First-principles data

formula, symmetry, system, functional, remark, result
MgZnHg₄Se₆, Cm, -, GGA-PBEsol, -, theoretical band gap E_g 0.0 eV
SrAu₂SiTe₃Se, P1, -, LDA, doubtful: it includes the strain energy of another functional's geometry, heat of formation -0.4 eV atom⁻¹
BaZnO₂(100), Pna2₁, 9.5 Å thick film, SevenNet-l3i5 (machine-learned potential), -, E_surf 0.3 J/m^2
YMn2PN, Cmcm, -, PBEsol+DMFT, -, largest persistent d-electron local moment in the paramagnet 2.004 μ_B; instantaneous d-shell moment (maximum over sites) 2.701 μ_B
Ba2As, Fm-3m, "(110) surface, 8.2 Å film", r²SCAN, -, work function φ 2.4 eV
Ta₃Mo₃Al₂C₄, P3̄m1, -, r2SCAN+SOC, -, average DOS within approximately ±0.4 eV of the Fermi level 0.457 states/eV per atom
La₄B₂O₄N, Cm, -, TPSS, doubtful: it includes the strain energy of another functional's geometry, heat of formation -2.2 eV atom⁻¹
ScSiSe₃, R3̄, "2D form, 1-layer-thick film", r2SCAN+D3(BJ), -, IP 6.5 eV
TiVO₄(001), P2₁/m, 17.9 Å thick film, HISS, -, electron affinity (EA) 3.5 eV
TaRuFeAl, F-43m, "(110) surface, 4.2 Å film", r2SCAN+rVV10, -, maximum spin magnetic moment on a single atom 2.403 μ_B
WMo6, I4/mmm, -, HSE, -, average DOS within approximately ±0.4 eV of the Fermi level 0.435 states/eV per atom
SnGe₃S₄Se₄, P222, -, HSE06+D3(BJ), doubtful: it includes the strain energy of another functional's geometry, mixing energy relative to SnSSe and GeSSe in the Pccm structure 7.026 meV per atom
NbPd₃Zn₂(110), P4/mmm, 8.0 Å thick film, optPBE-vdW, -, average DOS within approximately ±0.2 eV of the Fermi level 0.596 states/eV per atom
Ag, -, "substitutional Al (Al_Ag), 1 of 27 replaced", vdW-DF3-opt1, doubtful, average DOS within approximately ±0.4 eV of the Fermi level 0.318 states/eV per atom
Pb₆STe₅, P1̄, "neutral S-on-Te antisite (S_Te) (site 3 of 3), pure-element reservoirs, 24-atom supercell", GGA-PBEsol, -, formation energy -0.1 eV
ZrNbNO₃, P2₁, "substitutional Hf on the Zr site (Hf_Zr), 1 of 4 replaced", HSE, doubtful, energy of substitution -0.1 eV
In₃Ga₂AsSb₄(010), Cm, 8.9 Å thick film, PBEsol+D3(BJ), doubtful: it includes the strain energy of another functional's geometry, E_surf 0.7 J/m^2
CdInAsS, R3m, "substitutional Zn on the Cd site (Zn_Cd), 1 of 7 replaced", r²SCAN, -, energy of substitution 0.0 eV
La₂Pd₄Zn₃Hg, C222, -, BEEF-vdW, -, theoretical band gap E_g 0.0 eV
Ca3Pd2Sn3, P-1, "neutral Ca vacancy (14-fold site), 32-atom cell, from the pure elements", r²SCAN, -, formation energy 2.2 eV
CaCoNiSi₂(100), I4̄m2, 3.9 Å thick film, r2SCAN+rVV10, -, work function φ 4.0 eV
AsP, R3̄m, "2D form, layer count 3", rVV10, -, average DOS within approximately ±0.2 eV of the Fermi level 0.172 states/eV per atom
ZrCoSi₃(100), Cmmm, 3.8 Å thick film, r²SCAN, -, net spin moment 0.4 μB/atom
CaAgPb₂, P4/nmm, -, HISS, -, theoretical band gap E_g 0.0 eV
ScRh₃C, Pm3̄m, "neutral Rh-on-Sc antisite (Rh_Sc), pure-element reservoirs, 35-atom supercell", GGA-PBEsol, -, formation energy 5.0 eV
Hf₃VS₄Se₄, Pm, "2D form, 1-layer-thick film", LDA, -, theoretical band gap E_g 0.0 eV
In2AlPAs2, I-4m2, -, PET-OMAD-S (machine-learned potential), -, bulk modulus B 62 GPa
Cs2Ni3Te4, Fmmm, -, PET-OMat-S (machine-learned potential), -, atomic volume 33 Å^3/atom
YB6, Pm-3m, "Na substituting for Y, 1 in 8", HSE, doubtful, energy of substitution 1.3 eV
Mg5Se4Te, I-4m2, "(100) surface, 8.6 Å film", WC, -, theoretical lowest direct bandgap 2.249 eV
W5As4, I4/m, "(110) surface, 20.3 Å film", rev-vdW-DF2, -, work function φ 4.3 eV
Mn₂Ga₂Si, -, "slab model of the (0001) surface, ~10 Å thick, indexed on the ordered crystal's axes", GGA-PBEsol, -, work function φ 4.5 eV